Computed values

According to r²SCAN+U, Ba2 Cr1 Nb1 O6 (space group P6<sub>3</sub>/mmc) (remark: without scattering by spins) has a κ<sub>ph</sub>,a (300 K, r2SCAN+U BTE) of 5.24 W/mK, a r2SCAN+U phonon thermal conductivity in the b direction at 300 K from the Boltzmann transport equation of 5.24 W/mK, a κ<sub>ph</sub> ∥ c (300 K, BTE, r2SCAN with Hubbard U) of 4.86 W/mK, a phonon thermal conductivity κ<sub>ph</sub> in the direction where it is highest, from the Boltzmann equation with r2SCAN+U at 300 K of 5.24 W/mK and a κ<sub>l</sub>,avg (300 K, isotopically pure, BTE, r²SCAN+U) of 5.17 W/mK.
At the r²SCAN+rVV10, harmonic level, Sr2OTe (space group P4/nmm) shows a minimum r2SCAN phonon frequency at cell-doubling zone-boundary points (negative if imaginary) of 29 1/cm, a frequency of the top phonon branch at Γ at the r2SCAN level, ignoring LO-TO splitting of 402 1/cm, a frequency of the lowest-lying optic mode at the Brillouin-zone centre (r²SCAN, imaginary taken as negative) of 50 1/cm, a phonon DOS centroid (r2SCAN) of 167 1/cm, a r2SCAN ZPE of 31.0 meV per atom and an ω<sub>upper</sub>/ω<sub>lower</sub> of the lowest phonon gap (r2SCAN, 1 if none) of 1.29.
At the HSE06 level, Be1 Mg1 S2 (space group Pna2<sub>1</sub>) shows a calculated smallest valence-to-conduction band separation at the same k-point of 5.24 eV, a volumetric mass density of 2.23 g/cm3 and an energy relative to the most stable decomposition products of 50 meV per atom.
At the r2SCAN level, the (114) surface of TaCo4Ga3 (space group I4/mmm) shows a γ<sub>surf</sub> of 2.04 J/m2.
At the r²SCAN, with independent particles level, Au5 Ba12 Ir2 (space group Pm) (gap: HSE06, wavelength: 365, period: 100, width: 30, height: 150) shows a real part of the film's complex refractive index at 365 nm of 1.50 and a 365 nm k value of the film of 1.63.
At the r²SCAN+U+rVV10 level, Ca3Fe3SbSi2O14 (space group P321) shows a cell volume per atom of 12.5 A^3/atom.
According to a learned potential, quasi-harmonic to first order, on a structure that the potential relaxed and DFT didn't, pseudobrookite-type CoTi<sub>2</sub>O<sub>5</sub> has an α<sub>c</sub> (300 K, MLIP) of 7.4 ppm/K.
At the HSE06+D3 level, As2 Ga4 Ge1 Te1 (space group I-42m) shows a formation energy per atom of -0.30 eV atom⁻¹.
At the r²SCAN+rVV10 level, HgCd4Te5 (space group R3m) shows a κ<sub>L</sub> along a at 300 K (BTE, r2SCAN) of 1.55 W/mK, a κ<sub>ph</sub>(300 K) parallel to b from the Peierls–Boltzmann equation at the r²SCAN level of 1.55 W/mK, a κ<sub>L</sub>,c(300 K) from DFT (r2SCAN) + phonon BTE of 1.02 W/mK, a phonon mean free path at 50% cumulative lattice thermal conductivity at 300 K (BTE, r2SCAN) of 23.4 nm, a r2SCAN-BTE orientationally averaged lattice thermal conductivity at 300 K in the isotopically pure limit of 1.39 W/mK and a four-phonon contribution to the total scattering rate of heat-carrying phonons at 300 K (BTE, r2SCAN) of 37.6 %.
According to r2SCAN, Cu3Si (space group P63/mmc) has a cell volume per atom of 11.6 A^3/atom.
At the r2SCAN level, the (111) surface of A15 Ta3Au (space group Pm-3n) shows a work function Φ of 4.07 eV.
At the Meep, on r²SCAN with the gap of HSE06 level, Ca1 La2 O4 (space group Cmce) shows a wire grid polarizer contrast ratio at 193 nm of 19.9 dB and a wire-grid polarizer transmittance at 193 nm of 18 %.
At the Boltzmann equation in r²SCAN level, Ge1 Sc2 Te4 (space group C2/m) (temperature: 300, grain: 50) shows an average κ<sub>L</sub> at 300 K (BTE, r2SCAN) of 0.95 W/mK, a lattice thermal conductivity along the least conductive direction at 300 K (BTE, r2SCAN) of 0.68 W/mK, a lattice thermal conductivity anisotropy ratio κ<sub>max</sub>/κ<sub>min</sub> at 300 K (BTE, r2SCAN) of 1.89, an average phonon linewidth-to-frequency ratio at 300 K from the Boltzmann transport equation with r2SCAN of 7.54 %, a fractional contribution of intermode tunnelling to κ<sub>ph</sub> at T = 300 K from the phonon Boltzmann equation in r2SCAN of 21.54 % and an isotropically averaged lattice contribution to the thermal conductivity for a crystallite size of 50 nm at 300 K (DFT, r2SCAN) of 0.8 W/mK.
At the a calculation of effective masses (r²SCAN on HSE06's structure, without spin-orbit coupling) level, Hf2(CN2)N2 (space group P-3m1) shows a VB1–VB2 splitting at the VBM of 0.78 eV.
According to r2SCAN, Ru3 W1(0001) (space group P-6m2) has a γ<sub>surf</sub> of 2.43 J/m2.
At the r2SCAN level, Co1 Cu1 Ge2 Ni1 (space group P3m1) shows an incompressibility of 160 GPa.
According to r²SCANh, Hf2 N2 O1 (space group P1) has a static dielectric constant κ of 23.6.
According to r2SCAN, Cd4 S5 Zn1 (space group Cmc2<sub>1</sub>) has a formation energy per atom of -0.84 eV atom⁻¹.
At the r2SCAN level, Li1 O4 Sc3 (space group I4/mmm) shows a formation energy per atom of -3.20 eV atom⁻¹.
According to r2SCAN, Tm-123 (Ba2TmCu3O7) has a shear modulus G of 66 GPa and a modulus of elasticity of 168 GPa.
At the r²SCAN+rVV10 level, Ga1 Sc4 Te3 (space group P2/c) shows an incompressibility of 67 GPa.
According to r2SCAN, F7 Sc1 Sr2 (space group P2<sub>1</sub>/c) has a volumetric mass density of 4.31 g/cm3, an energy relative to the most stable decomposition products of -28 meV per atom and an atomization energy per atom of 5.65 eV atom⁻¹.
At the r²SCAN+rVV10, for the best-conducting or the mean polarisation level, NaCl-type PaC (remark: above a zero of ε1 at 1.11 eV that is too damped to count) shows a lowest plasmon excitation energy (polarization-averaged or polarized along the best-conducting direction) of 5.46 eV.
At the phonons at Γ and the response to a field (r²SCAN+rVV10) level, BaY2Te4 (space group Pnma) shows a DC dielectric constant specified in the AMSET settings of 14.9 and a polar phonon effective energy ħω_eff of 21 meV.
According to HSE06, CsGaS<sub>2</sub>-mC16 has a calculated smallest valence-to-conduction band separation at the same k-point of 4.23 eV, a volumetric mass density of 3.41 g/cm3 and an energy relative to the most stable decomposition products of -47 meV per atom.
At the r²SCAN+rVV10 level, double perovskite Ca<sub>3</sub>TeO<sub>6</sub> shows a formation energy per atom of -2.69 eV atom⁻¹.
According to r2SCAN, Cu2 Si1 Te3 (space group Imm2) has a shear modulus G of 28 GPa and a modulus of elasticity of 72 GPa.
According to r2SCAN, SrAg3O4 (space group Pm-3n) has a formation energy per atom of -0.98 eV atom⁻¹.
At the r²SCAN+rVV10 level, the (201) surface of Ta3Si2 (space group P4/mbm) shows a work function Φ of 4.57 eV.
According to r²SCAN+U, Fe1 Ir1 O4 (space group I4<sub>1</sub>md) has a net magnetization of 0.00 μB/atom.
According to r2SCAN, YTi2Al4 (space group I4/mmm) has a maximum atomic magnetic moment μ<sub>max</sub> of 0.67 μB, a saturation magnetization of 0.00 T, a magnitude of the spin polarisation of the Fermi-level density of states of 0.00 % and a lowest energy among non-FM spin configurations, referenced to FM of -12 meV per magnetic atom.
According to HSE06, Ca3 O4 Sr1 (space group C2/m) (temperature: 300) has a phonon thermal conductivity in the direction of highest conductivity at 300 K from HSE06 Boltzmann transport calculations of 9.29 W/mK, an average isotopically pure lattice thermal conductivity at 300 K (BTE, HSE06) of 7.56 W/mK, a four-phonon scattering fraction for heat-carrying phonons at 300 K (BTE, HSE06) of 7.0 %, a cutoff MFP giving half of the total lattice thermal conductivity at 300 K by the BTE with the HSE06 hybrid functional of 34.2 nm, a lattice thermal conductivity along the a axis at 300 K from the Boltzmann transport equation with HSE06 of 7.04 W/mK and a lattice thermal conductivity along the b axis at 300 K from the Boltzmann transport equation with HSE06 of 9.29 W/mK.